First-principles data

1. amorphous indium zinc oxide with an atomic In:Zn ratio of 1:2, Zn atom (bonded to 4 O; 3.40 Å from the defect) at an O vacancy holding one H (charge -1; as H on metal; the missing O was bonded to 3 In and 1 Zn; nearest metals In at 2.2 Å, In at 2.2 Å, Zn at 2.3 Å, In at 2.3 Å and In at 3.1 Å): HSE06 on r²SCAN geometries (remark: such values missed their lab check; a learned potential made the glass; it may ionize in a larger cell; metals trap two of the electrons, and in HSE06 such forms are almost never as stable as charge +1; the sign means little, as η is near 1) ⁶⁷Zn NMR quadrupolar coupling parameter C_Q -16.7 MHz
2. amorphous indium zinc oxide with an atomic In:Zn ratio of 1:5, Zn atom (bonded to 4 O at 1.93 to 2.14 Å), defect-free, melt-quenched sample 5: DFT-r2SCAN (remark: such values missed their lab check; a learned potential made the glass) ⁶⁷Zn NMR quadrupolar coupling parameter C_Q 31.0 MHz, asymmetry ηQ of the quadrupole coupling tensor 0.66
3. amorphous gallium zinc oxide with an atomic Ga:Zn ratio of 1:5, Zn atom (bonded to 4 O and 1 H; to 4 O without the defect; 1.68 Å from the defect) at interstitial H (charge -1; as H on metal; nearest metals Zn at 1.7 Å, Zn at 1.7 Å, Ga at 2.9 Å, Zn at 3.2 Å and Zn at 3.2 Å): HSE06 on r²SCAN geometries (remark: such values missed their lab check; a learned potential made the glass; usually not the lowest form at this charge) ⁶⁷Zn NMR quadrupolar coupling parameter C_Q -15.5 MHz
4. amorphous gallium zinc oxide with an atomic Ga:Zn ratio of 1:2, Zn atom (neighbours O at 1.97, 2.02, 2.03 and 2.10 Å; nearest metal Ga at 2.86 Å; 3.79 Å from the defect) at an O vacancy (charge +2; the missing O was bonded to 1 Ga and 3 Zn; nearest metals Ga at 2.1 Å, Zn at 2.4 Å, Zn at 2.4 Å, Zn at 2.6 Å and Zn at 3.3 Å): LAK on r²SCAN geometries (remark: such values missed their lab check; a learned potential made the glass; includes a lasting rearrangement of the glass) ⁶⁷Zn NMR quadrupolar coupling parameter C_Q 18.3 MHz, asymmetry ηQ of the quadrupole coupling tensor 0.64